Computed values

PBEsol predicts that Hf2Ge in I4/mcm (+1.5% uniaxial strain along [100]) has a Drude plasma energy ħω_p averaged over directions of 3.724 eV, a direction-averaged ρλ of 18.61 10⁻¹⁶ Ω m², a strain energy Es of 2.903 meV atom⁻¹ and a stress along the uniaxial loading direction (positive for tension) of 3.227 GPa.
r2SCAN gives cubic MgScCuSn in F-43m, #216 a Drude plasma energy ħω_p averaged over directions of 3.828 eV and a direction-averaged ρλ of 21.28 10⁻¹⁶ Ω m².
PBEsol gives V3PtN in Pm-3m a Drude plasma energy ħω_p averaged over directions of 4.674 eV, a direction-averaged ρλ of 7.567 10⁻¹⁶ Ω m², a Poisson's ratio (Hill) of 0.283, an aggregate compressional wave velocity VP of 6.688 km/s, a transverse sound velocity vt of the polycrystalline aggregate of 3.679 km/s and an elastic Debye temperature θD of 537.0 K.
r2SCAN predicts that tetragonal HfNbPd in P4/nmm, #129 (remark: doubtful) has a Drude plasma energy ħω_p averaged over directions of 4.277 eV and an in-plane Drude plasma frequency of 4.363 eV.
PBEsol gives cubic AuCu4In in F-43m, #216 a Drude plasma energy ħω_p averaged over directions of 6.931 eV, a direction-averaged ρλ of 9.204 10⁻¹⁶ Ω m², a Poisson's ratio (Hill) of 0.361, an aggregate compressional wave velocity VP of 4.167 km/s, a transverse sound velocity vt of the polycrystalline aggregate of 1.941 km/s and an elastic Debye temperature θD of 271.3 K.
PBEsol predicts that tetragonal SrAuSn3 in I4mm, #107 has a Drude plasma energy ħω_p averaged over directions of 4.743 eV, an in-plane Drude plasma frequency of 5.585 eV, a direction-averaged ρλ of 20.87 10⁻¹⁶ Ω m², a resistivity–mean free path product in the basal plane of 15.54 10⁻¹⁶ Ω m² and a ρλ figure of merit for c-axis transport of 66.37 10⁻¹⁶ Ω m².
r2SCAN predicts that rhombohedral MgSn2 in R32, #155 has a Drude plasma energy ħω_p averaged over directions of 7.848 eV, an in-plane Drude plasma frequency of 8.418 eV, a direction-averaged ρλ of 9.414 10⁻¹⁶ Ω m², a resistivity–mean free path product in the basal plane of 8.597 10⁻¹⁶ Ω m² and a ρλ figure of merit for c-axis transport of 11.62 10⁻¹⁶ Ω m².
r2SCAN gives tetragonal BaCaSb2N2 in P-4m2, #115 a Drude plasma energy ħω_p averaged over directions of 3.793 eV, an in-plane Drude plasma frequency of 4.502 eV, a direction-averaged ρλ of 20.05 10⁻¹⁶ Ω m² and a resistivity–mean free path product in the basal plane of 14.44 10⁻¹⁶ Ω m².